At the ωB97X-D3(BJ) level, the pre-reaction complex of the gas-phase protolysis HfI₄ + (CH₃)₃CNH₂ → Hf((CH₃)₃CNH)I3 + HI (singlet) shows a r_H–I (bond formed during the reaction) of 2.78 Å and a H-I MBO (bond formed on reaction) of 0.02. At the ωB97X-D3(BJ) level, the product complex for the gas-phase protonolysis reaction TiH₂I₂ + H₂ → TiH₃I + HI (singlet) shows a r_H–I (bond formed during the reaction) of 1.62 Å and a H-I MBO (bond formed on reaction) of 0.95.